Computed values

According to PET-OMat-S (machine-learned potential), a (10-10)-oriented N2 Ta1 Y1 surface in R-3m, no. 166 (5.6 Å film) has a surface energy of 1.74 J/m².
According to HISS, a (001)-oriented Nb10 Ti1 surface in C2/m, no. 12 (6.2 Å film) (remark: doubtful: it includes the strain energy of another functional's geometry) has a surface energy of 2.71 J/m².
According to r²SCAN, a (001)-oriented Pt1 Sb1 Te1 surface in P2_13, no. 198 (9.8 Å film) has a surface energy of 0.40 J/m².
According to PBEsol, the (11-20) surface of Rh3Cu in R-3m (5.3 Å film) has a surface energy of 2.75 J/m².
According to r²SCAN, a (100)-oriented Ba1 Ir2 Sn2 surface in P4/nmm, no. 129 (4.5 Å film) has a surface energy of 0.78 J/m².
At the PBEsol level, a (11-20)-oriented Ca1 Pb1 Zn1 surface in P6_3mc, no. 186 (11.8 Å film) shows a surface energy of 0.84 J/m².
At the HSE06 level, the (010) surface of PtSbAs in P21/c (9.4 Å film) (remark: doubtful: it includes the strain energy of another functional's geometry) shows a surface energy of 1.11 J/m².
At the rVV10 level, a (110)-oriented Nb1 Si4 Ti1 surface in C2/m, no. 12 (10.2 Å film) (remark: doubtful: it includes the strain energy of another functional's geometry) shows a surface energy of 1.78 J/m².
According to r²SCAN, a (010)-oriented Nb1 Pt1 Si1 surface in Pnma, no. 62 (5.7 Å film) has a surface energy of 2.44 J/m².
At the HISS level, the (110) surface of CaZnAs in C2/m (11.6 Å film) (remark: doubtful: it includes the strain energy of another functional's geometry) shows a surface energy of 1.03 J/m².
According to r²SCAN, a (010)-oriented Cs2 F4 O2 Os1 surface in C2/m, no. 12 (6.3 Å film) has a surface energy of 0.32 J/m².
According to LDA, a (001)-oriented perovskite SrIrO3 surface (11.0 Å film) (remark: doubtful: it includes the strain energy of another functional's geometry) has a surface energy of 1.61 J/m².
According to PET-MAD-S 1.6 (machine-learned potential), a (110)-oriented ordered MgS0.5Se0.5 surface in I-42d, no. 122 (12.3 Å film) has a surface energy of 0.61 J/m².
According to r²SCAN, the (100) surface of Fr5AuBr4 in I4/mmm (10.3 Å film) has a surface energy of 0.18 J/m².
At the HSE06 level, a (001)-oriented Au2 Ni1 Sn4 surface in C2/m, no. 12 (11.5 Å film) (remark: doubtful: it includes the strain energy of another functional's geometry) shows a surface energy of 0.86 J/m².
According to mBEEF, a (110)-oriented Au8 Mg2 Pd1 surface in C2/m, no. 12 (11.6 Å film) (remark: doubtful: it includes the strain energy of another functional's geometry) has a surface energy of 1.12 J/m².
According to MACE-MPA-0 (machine-learned potential), the (110) surface of VPdAu in I4mm (3.9 Å film) has a surface energy of 1.44 J/m².
At the LDA level, a (100)-oriented As1 Sc1 Y1 surface in P4/nmm, no. 129 (10.2 Å film) (remark: doubtful: it includes the strain energy of another functional's geometry) shows a surface energy of 1.46 J/m².
At the PET-OMAD-S (machine-learned potential) level, the (11-20) surface of CaScB4 in P6/mmm (9.5 Å film) shows a surface energy of 2.15 J/m².
At the r²SCAN+rVV10 level, a (10-11)-oriented Co5 Ru2 surface in R-3m, no. 166 (11.0 Å film) (remark: doubtful: it includes the strain energy of another functional's geometry) shows a surface energy of 2.73 J/m².
At the PBEsol level, the (001) surface of Sc2TiO5 in Cmcm (5.0 Å film) shows a surface energy of 1.45 J/m².
According to r²SCAN, a (101)-oriented Hf5 N4 surface in I4/m, no. 87 (11.5 Å film) has a surface energy of 2.38 J/m².
At the rev-vdW-DF2 level, the (010) surface of Sc2CuGe2 in C2/m (4.0 Å film) (remark: doubtful: it includes the strain energy of another functional's geometry) shows a surface energy of 1.61 J/m².
At the SG4 level, a (100)-oriented Cl4 Cs1 H2 Rb1 surface in I422, no. 97 (14.3 Å film) (remark: doubtful: it includes the strain energy of another functional's geometry) shows a surface energy of 0.08 J/m².